Simulation summary

BEEF-vdW on rescaled rev-vdW-DF2 geometries predicts that near-surface F diffusion into the Si-terminated TaSi2(10-12) slab (weakest-bound F_ads of 10 per cell (9.8 atoms nm⁻²), starting in the first 2.15 Å below the surface and ending 2.15–4.3 Å below it, both at minimum-energy sites, coadsorbates staying on the surface) (remark: not checked against measurements; the layer reconstructs the surface, and other reconstructions may be lower; metastable, as a structure with a displaced host atom lies over 1 eV lower; the saddle leads to a state with a displaced host atom; not the effective barrier, as the route passes a lower minimum that would trap the atom) has an energy of the saddle point relative to the starting site, without zero-point energy of 0.99 eV.